When the vacancy–Li complex (V_Ge–Li_i) in diamond-cubic germanium (μ_tot(q = -2) = 1 μB, μ_tot(q = -3) = 0 μB) is calculated with DFT-r2SCAN (remark: less sure for a partly filled level; the carrier changes its orbital on the way; depends on the cell's size; such barriers missed their lab check, and real ones can be far lower), the classical capture barrier from the configuration-coordinate curves (electron capture at charge -2) is 0.00 eV, the Marcus capture barrier (electron capture at charge -2) is 0.01 eV and the Marcus capture barrier (hole capture at charge -3) is 0.84 eV.
We ran DFT-HSE06 on the Hf–vacancy complex (Hf_Ge–V_Ge) in quartz-type germania (charge -1, spin 1/2, about C1 symmetry, nucleus: O with 1 O at 1.31 Å and 1 Ge at 1.85 Å, 1.31 Å from the atom with the most spin) and found that its net p spin on the atom (in its PAW sphere) is 0.251 electrons.
When the B–vacancy complex (B_Al–V_Al) in wurtzite aluminum nitride (C1-symmetric defect with net charge 0) is calculated with PBEsol at r2SCAN's lattice (remark: the ground state's spin is unsure), the bond length B-N (the shortest at the defect) is 1.576 Å.
We ran rev-vdW-DF2//r2SCAN+rVV10 on the etch step COF2(g) → COF (on 1 Ga and 1 O) + F (on 2 Ga), with the surface's Ga-O parted (COF2 breaking its C-F bond) on β-Ga2O3(010) surface without terminating groups (1.37 nm² supercell) (remark: not checked against measurements; the surface is metastable, as it has a lower form) and found that its adsorption energy before reaction (negative if bound) is -0.65 eV and its reaction energy (from the separated reactants to the product) is -3.16 eV.